First-principles data

[MACE-MPA-0 (machine-learned potential)] tetragonal InRhZn2 [I-4m2]: average volume per atom = 15.8 Å³/atom
[r²SCAN] orthorhombic Hf2MoN3 [Immm]: formation enthalpy = -1.38 eV atom⁻¹
[GGA-PBEsol] tetragonal AuInPd2 [P4/mmm]: Θ_D (elastic) = 285.9 K
[GGA-PBEsol] tetragonal CoCu2Ni [P4/mmm] (remark: without LO-TO splitting): top zone-centre optical mode = 285 cm-1
[HSE] Cs2AuI [R-3m]: formation enthalpy = -1.00 eV atom⁻¹
[MACE-MPA-0 (machine-learned potential)] tetragonal Au5PSi [P4/mmm]: lowest zone-center optical phonon frequency (negative if imaginary) = -111.5 cm-1
[r²SCAN] tetragonal AsO4V [I41/amd]: average volume per atom = 11.9 Å³/atom
[GGA-PBEsol] orthorhombic N2Nb2RuTi [Imm2], on the lattice of TiMo2RuN2: dimensionless electron–phonon coupling λ_el-ph = 0.352, electron mean free path at room temperature = 4.167 nm
[PBE0+SOC] rhombohedral Al5As4In2P3 [R3m], +1% biaxial strain in the (0001) plane, other dimensions held: calculated band gap E_g = 2.23 eV
[r2SCAN+rVV10] 1T-titanium disulfide, -2% uniaxial strain along [11-20]: average DOS within approximately ±0.2 eV of the Fermi level = 0.081 states/eV per atom, strain energy per atom = 3.877 meV atom⁻¹, stress along the uniaxial loading direction (positive for tension) = -2.965 GPa
[r2SCAN+SOC] rhombohedral ordered AgIn1.5Al1.5 [R32] (remark: doubtful): average DOS within approximately ±0.2 eV of the Fermi level = 0.352 states/eV per atom
[HSE] tetragonal Mg2Nb2Ti [I4/mmm] (remark: without LO-TO splitting): top zone-centre optical mode = 253 cm-1
[LDA] Na2CsNbO4 [I-42m] (remark: doubtful): harmonic average of the effective mass of holes over crystal directions = 2.280 m₀
[LDA] tetragonal BeO4Zn3 [I-42m]: formation enthalpy = -2.01 eV atom⁻¹
[PET-OMat-S (machine-learned potential)] monoclinic CdCu2S2SiTe2 [C2], +1% uniaxial strain along [001] (remark: without LO-TO splitting): top zone-centre optical mode = 439 cm-1
[TM] cubic Ba2IrO6 [Fm-3m]: average DOS within approximately ±0.2 eV of the Fermi level = 0.623 states/eV per atom
[GGA-PBEsol] monoclinic Cu2LiS3SeV [Cm]: polycrystalline shear wave velocity = 1.959 km s⁻¹, Θ_D (elastic) = 234.9 K
[DD-PBE0] monoclinic Br2CdFTl [P21/m]: calculated lowest direct band-gap energy E_dir = 4.843 eV
[r²SCAN] monoclinic AsGa4NP2 [Cm], +2.4% biaxial strain in the (001) plane: strain energy per atom = 11.49 meV atom⁻¹, average of the two in-plane principal stresses (tension taken as positive) = 4.094 GPa
[r²SCAN] monoclinic AlCs2ScTe4 [C2]: harmonic average of the effective mass of holes over crystal directions = 1.049 m₀, highest phonon frequency at q = 0 for the cell used in the calculation = 338.9 cm-1, ΔE_mix vs. C2/c CsAlTe2 and C2/c CsScTe2 = -18.47 meV atom⁻¹
[HISS] hexagonal MnPd5 [P-62m], +2.25% shear strain between [1-100] and [11-20] (remark: not the ground state): calculated band gap E_g = 0.00 eV
[PET-MAD-S 1.6 (machine-learned potential)] tetragonal ordered GaP0.4Sb0.6 [I-4m2]: second-order elastic constant C44 = 47.65 GPa, VRH Poisson's ratio = 0.241, Vickers hardness predicted by an empirical model = 5.524 GPa, polycrystalline P-wave velocity = 4.579 km s⁻¹, polycrystalline shear wave velocity = 2.675 km s⁻¹, Θ_D (elastic) = 301.3 K
[PET-MAD-S 1.6 (machine-learned potential)] tetragonal BrCl4INa2S [I4] (remark: without LO-TO splitting): top zone-centre optical mode = 284 cm-1
[HSE] tetragonal Al2As3In2Sb [P-4m2]: average volume per atom = 27.0 Å³/atom